Calculated properties

niobia (Nb₂O₅) (C2/m, monoclinic), uniaxially strained by +1% along [001] / PBEsol / total (electronic + ionic) dielectric constant 29.5 [measured: unstrained Nb2O5 (amorphous): static permittivity = 40]
BeZn₃Te₄ (beryllium zinc telluride) (P4̄m2, tetragonal) / PBEsol / total (electronic + ionic) dielectric constant 10.8